Computed values

Within B3LYP-D4/C-PCM, the intermediate in the aqueous cleavage of the Si-O bond of Si(OH)3-OH by F⁻ (no further explicit waters, etchant at 1 mol/L, associative path; at this point: adduct) is found to have a Si(central)–O(leaving) bond length of 1.690 angstrom, a new Si–F bond length of 1.790 angstrom and an angle between the newly bound group and the leaving group at the reaction center of 88 °.
Within B3LYP-D4/C-PCM, the second transition state in the aqueous cleavage of the Si-O bond of Si(CH=CH2)(CH3)2-OSiH3 (a cluster model of a silylated oxide or low-k film) by OH⁻ (3 further explicit waters, etchant at 1 mol/L, associative path; at this point: Si-O breaks) is found to have a Si(central)–O(leaving) bond length of 2.293 angstrom and an imaginary frequency magnitude of 118 cm^-1.
the sixth transition state in the aqueous cleavage of the Si-O bond of SiF3-OAl(OH)3⁻ (a cluster model of a silicate of Al) by OH⁻ (3 further explicit waters, etchant at 1 mol/L, associative path; at this point: Si-O breaks) was studied in B3LYP-D4/C-PCM (remark: continuum solvation is poor at so high a charge), where its Si(central)–O(leaving) bond length equals 2.562 angstrom and its imaginary frequency magnitude equals 82 cm^-1.
Within B3LYP-D4/C-PCM, the intermediate in aqueous OH⁻ etching of the Si-O bond of the organosilicate low-k model cluster Si(CH₃)(OH)₂-OSiH₃ (6 further explicit waters, etchant at 1 mol/L, associative path; at this point: adduct) is found to have a Si(central)–O(leaving) bond length of 1.853 angstrom.
the second intermediate in the aqueous cleavage of the Si-O bond of SiF3-OSi(OH)3 (a cluster model of SiO2) by HF2⁻ (2 further explicit waters, etchant at 1 mol/L, associative path; at this point: adduct) was studied in B3LYP-D4/C-PCM, where its Si(central)–O(leaving) bond length equals 1.746 angstrom.
the intermediate in the aqueous cleavage of the Si-O bond of Si(OH)3-OTi(OH)3 (a cluster model of a silicate of Ti) by H3PO4 (3 further explicit waters, etchant at 1 mol/L, associative path; at this point: adduct) was studied in B3LYP-D4/C-PCM, where its Si(central)–O(leaving) bond length equals 1.669 angstrom.
the intermediate in the aqueous cleavage of the Si-O bond of Si(OH)3-OSO2OH (a cluster model of SiO2 in sulfuric acid) by H2PO4⁻ (3 further explicit waters, etchant at 1 mol/L, associative path; at this point: adduct) was studied in B3LYP-D4/C-PCM, where its Si(central)–O(leaving) bond length equals 1.809 angstrom.
the first intermediate along the pathway for F⁻-induced breaking of the Si-O bond of SiF₃-OSiH₃ in water, with SiF₃-OSiH₃ as a SiO₂ cluster model (6 further explicit waters, etchant at 1 mol/L, associative path; at this point: adduct) was studied in B3LYP-D4/C-PCM, where its Si(central)–O(leaving) bond length equals 1.655 angstrom.
Within B3LYP-D4/C-PCM, the first transition state in the aqueous cleavage of the Si-O bond of Si(CH3)2-O in the ring Si(CH3)2O(SiH2O)3 (a cluster model of a low-k organosilicate) by OH⁻ (3 further explicit waters, etchant at 1 mol/L, associative path; at this point: Si-O forms) is found to have a Si(central)–O(leaving) bond length of 1.669 angstrom, an imaginary frequency magnitude of 117 cm^-1, a length of the forming Si–O bond of 2.513 angstrom and an angle between the incoming and leaving groups at the reaction center of 81 °.
Within B3LYP-D4/C-PCM, the intermediate in the aqueous cleavage of the Si-O bond of Si(CH2CH2CF3)(OH)2-OSiH3 (a cluster model of a low-k film or a silane's monolayer) by HF2⁻ (3 further explicit waters, etchant at 1 mol/L, associative path; at this point: adduct) is found to have a Si(central)–O(leaving) bond length of 1.798 angstrom, a new Si–F bond length of 1.747 angstrom and an angle between the newly bound group and the leaving group at the reaction center of 175 °.
the third transition state in the aqueous cleavage of the Si-O bond of Si(OH)3-OAl(OH)3⁻ (a cluster model of a silicate of Al) by F⁻ (3 further explicit waters, etchant at 1 mol/L, associative path; at this point: Si-O breaks) was studied in B3LYP-D4/C-PCM (remark: continuum solvation is poor at so high a charge), where its Si(central)–O(leaving) bond length equals 2.288 angstrom and its imaginary frequency magnitude equals 155 cm^-1.
Within B3LYP-D4/C-PCM, the second intermediate in the aqueous cleavage of the Si-O bond of Si(OSiH3)3-OSiH3 (a cluster model of SiO2) by HF with H3PO4 (3 further explicit waters, etchant at 1 mol/L, its parts already together, associative path; at this point: adduct) is found to have a Si(central)–O(leaving) bond length of 1.917 angstrom, a new Si–F bond length of 1.692 angstrom and an angle between the newly bound group and the leaving group at the reaction center of 177 °.
the intermediate in the aqueous cleavage of the Si-O bond of Si(OH)2F-OSiH3 (a cluster model of SiO2) by H3PO4 (4 further explicit waters, etchant at 1 mol/L, associative path; at this point: adduct) was studied in B3LYP-D4/C-PCM, where its Si(central)–O(leaving) bond length equals 1.650 angstrom.
the fifth transition state in the aqueous cleavage of the Si-O bond of SiF3-OZr(OH)3 (a cluster model of a silicate of Zr) by water (3 further explicit waters, in pure water, associative path; at this point: Si-O breaks) was studied in B3LYP-D4/C-PCM, where its Si(central)–O(leaving) bond length equals 2.760 angstrom and its imaginary frequency magnitude equals 49 cm^-1.
Within B3LYP-D4/C-PCM, the second intermediate in the aqueous cleavage of the Si-O bond of Si(OH)2-O in the ring Si(OH)2O(SiH2O)3 (a cluster model of SiO2) by HF2⁻ with NH4⁺ (3 further explicit waters, etchant at 1 mol/L, its parts already together, associative path; at this point: adduct) is found to have a Si(central)–O(leaving) bond length of 2.006 angstrom, a new Si–F bond length of 1.678 angstrom and an angle between the newly bound group and the leaving group at the reaction center of 176 °.
Within ωB97X-D3(BJ), the protonolysis reaction SiCl₂(OCH₃)₂(g) + CH₃OH(g) → SiCl(OCH₃)₃(g) + HCl(g) is found to have a distance between the newly bonded Si and O atoms in the first product of 1.62 angstrom, a Mayer bond order of the first product's new silicon–oxygen bond of 1.25, a Hirshfeld charge q(Si) in the first product of 0.51 e, a d(H–Cl) of the new bond in the second product of 1.28 angstrom and a MBO of the newly formed H–Cl bond in product 2 of 0.99.